A Cu-on-Fe substitution in alpha-iron disilicide (1 in 8) was studied in r2SCAN, where its density of states within about 0.4 eV of the Fermi level equals 0.279 states/eV per atom, its spin polarisation near the Fermi level equals 44.62 %, its net spin moment of the cell equals 2.436 μB and its largest spin moment on one atom equals 0.655 μB.
Within r2SCAN+D3(BJ), a neutral Se vacancy (site 7 of 9) in Hf3Zr2SSe9 in P3m1 (45-atom cell) is found to have a theoretical gap between filled and empty levels of 0.000 eV.